Computed values

[r2SCAN] Li2SrAg2Sb2 (R-3m), (10-14) slab: workfunction = 3.22 eV
[r2SCAN] Pt3GaB (Cmcm): volume = 13.9 Å3/atom